Task: estimate the r2SCAN meta-GGA result for Si on Hf's site with added H near the interface of amorphous HfO2 on amorphous InGaZnO4 (2.6 Å into the amorphous HfO2 from interface 1) (remark: one site in one model; this method missed its lab check).
Answer: length of the O-H bond, charge +3 0.979 angstrom, harmonic O-H stretch frequency at charge +3 3492 cm^-1, O-H stretch wavenumber with anharmonic correction, charge +3 3262 cm^-1, harmonic O–deuterium stretch wavenumber, q = +3 2542 cm^-1 and ν_anh(O-D), charge +3 2420 cm^-1